DFT results

Crystal  Space group  Case  Method  Result
GeBi2S2Te2  Pmm2  under an applied pressure of 0.5 GPa  DFT-HSE06  computed band gap 0.17 eV
YAl5As5Se  P1  -  PET-OMat-S (machine-learned potential)  volume 19.9 Å³ per atom